Calculated properties

P6/mmm ThNi2(0001) on Fm-3m MgO(100)
functional: r2SCAN+rVV10 with HSE06 band edges
remark: this method failed a lab check: a barrier's change between two metals on one substrate
n-type barrier height: 3.38 eV
p-type barrier height: 3.32 eV

Na on AlGaAs2(001)
functional: r2SCAN with HSE06 band edges
remark: this method failed a lab check: a barrier's change between two contacts on one III–V crystal; this method failed a lab check: a barrier's change between two nitrides or other such compounds on Si or Ge
n-type barrier height: 0.966 eV
p-type barrier height: 0.773 eV

I41/amd YSi2(001) on Pm-3m SrTiO3(100)
functional: r2SCAN+rVV10 with HSE06 band edges
remark: this method failed a lab check: a barrier's change between two metals on one substrate
n-type barrier height: 0.425 eV
p-type barrier height: 2.91 eV

film of W (110) on InTaO$_4$ (010) (wolframite structure)
functional: r2SCAN+rVV10 with HSE06 band edges
n-type barrier height: 1.00 eV

trigonal Ta$_2$C (10$\bar{1}$0)/hexagonal AlN (10$\bar{1}$0) interface
functional: r2SCAN+rVV10 with HSE06 band edges
remark: this method failed a lab check: a barrier's change between two metals on one substrate
n-type barrier height: 2.59 eV
p-type barrier height: 3.06 eV

cubic ScAl$_3$ (100)/tetragonal ZnF$_2$ (110) interface
functional: r2SCAN+rVV10 with HSE06 band edges
remark: this method failed a lab check: a barrier's change between two metals on one substrate
n-type barrier height: 1.18 eV
p-type barrier height: 4.97 eV

cubic YB$_6$ (110)/rock-salt MgO (100) interface
functional: r2SCAN+rVV10 with HSE06 band edges
remark: this method failed a lab check: a barrier's change between two metals on one substrate
n-type barrier height: 2.22 eV
p-type barrier height: 4.47 eV

bcc W (111)/hexagonal ZnS (0001)A [4H polytype] interface
functional: r2SCAN+rVV10 with HSE06 band edges
remark: this method failed a lab check: a barrier's change between two metals on one substrate
n-type barrier height: 1.38 eV
p-type barrier height: 2.06 eV